DFT results

crystal & space group & theory & remark & energy of formation [eV/atom] \\
\hline
MgCdGa$_{4}$O$_{8}$ & F$\bar{4}$3m, No. 216 & GGA-PBEsol & - & -1.95 \\
TiSiTaC$_{3}$ & Imm2, No. 44 & HSE & doubtful: it includes the strain energy of another functional's geometry & -0.24 \\
LaHgHfBi$_{3}$ & P2$_{1}$/m, No. 11 & GGA-PBEsol & - & -0.43 \\
ZrHf$_{3}$N$_{4}$ & I4/mmm, No. 139 & GGA-PBEsol & - & -1.89 \\
Cu2HgSnSe2Te2 & Fmm2 & AM05 & doubtful: it includes the strain energy of another functional's geometry & -0.18 \\
Ti$_{3}$Co$_{2}$Cu & P$\bar{3}$m1, No. 164 & HSE & doubtful: it includes the strain energy of another functional's geometry & -0.37 \\
In$_{3}$Al$_{2}$P$_{4}$Sb & R3m, No. 160 & r²SCAN & - & -0.39 \\
ScV$_{3}$O$_{4}$Br$_{4}$ & Fmm2, No. 42 & r2SCAN+D3(BJ)-ATM & - & -2.34 \\
CsMgN$_{3}$O$_{6}$ & R3, No. 146 & HSE & - & -0.84 \\
Cs2ThBr6 & P-3m1 & GGA-PBEsol & - & -1.98 \\
YPd$_{2}$Al$_{3}$ & P6/mmm, No. 191 & PET-OMAD-S (machine-learned potential) & - & -0.87 \\
NiAl$_{5}$ & I4/mcm, No. 140 & r2SCAN+rVV10 & - & -0.24 \\
CdGaSn$_{2}$ & P4/mmm, No. 123 & r2SCAN+D3(BJ) & - & 0.16 \\
La$_{2}$Cu & Pnnm, No. 58 & rev-vdW-DF2 & doubtful: it includes the strain energy of another functional's geometry & 0.09 \\
Mo$_{4}$S$_{3}$Se$_{3}$Te$_{2}$ & P3m1, No. 156 & r²SCAN & doubtful: it includes the strain energy of another functional's geometry & -0.48 \\
CaAg$_{2}$Ga$_{3}$ & P6/mmm, No. 191 & BEEF-vdW & - & -0.22 \\